DFT results

cubic ThPo (Pm-3m, No. 221); isotropic Eliashberg theory in PBEsol, with spin-orbit coupling; superconducting temperature by isotropic Eliashberg theory, with spin-orbit coupling: 0.0 K